Computed values

formula; case; functional; remark; net Bader charge of the krypton atom [e]; largest single-atom displacement of the glass network [Å]; energy cost of deforming the glass [eV]
a-Si:H with 10 at.% H (H₁₂Si₁₀₈ model); one Kr atom, at one cell's bottleneck, in a ring of 11 Si atoms, centred 0.69 Å from the nearest atom of the undisturbed glass, closest contact Kr to H 2.38 Å, at the transition state; r2SCAN+rVV10; a learned potential made the glass; -0.05; 1.73; 1.90